* InGa$_{4}$AlN$_{6}$ (space group P3), uniaxial strain ∥ [0001]: -1%: r2SCAN meta-GGA mean transverse strain 0.218 %
* Mg$_{3}$PtPd$_{8}$ (space group R$\bar{3}$m): AM05 density of states within about 0.4 eV of the Fermi level 0.649 states/eV per atom
* TiMo$_{8}$ (space group I4/mmm): HISS calculated band gap 0.00 eV
* PdSnS$_{4}$ (space group P2/m): rev-vdW-DF2 density of states within about 0.2 eV of the Fermi level 0.072 states/eV per atom
* AlHf2NbO8 (space group I-4m2), -1.6% biaxial strain in the (001) plane: SevenNet-l3i5 (machine-learned potential) energy relative to the unstrained cell 6.911 meV/atom, mean in-plane stress, positive in tension -5.701 GPa
* tetrachlorosilane (space group C2/c): rev-vdW-DF2 median energy of the optical transitions 10.10 eV
* FePd2Ni5 (space group I4/mmm): PET-OMat-S (machine-learned potential) elastic constant C44 112.0 GPa, Poisson's ratio (Hill average) 0.308, longitudinal speed of sound in a polycrystal 5.486 km/s, transverse speed of sound in a polycrystal 2.889 km/s, elastic Debye temperature 418.9 K
* K2GeCl6 (space group I4/m): r2SCAN meta-GGA (remark: doubtful) hole mass (harmonic mean over directions) 1.533 m_e